First-principles data

* alpha-GeTe (R3m), Gd on Ge's site: DFT-HSE06 distance from the Gd atom to its nearest neighbour, Te (charge +1) 3.06 Å, displacement of the Gd atom from the lattice site (charge +1) 0.34 Å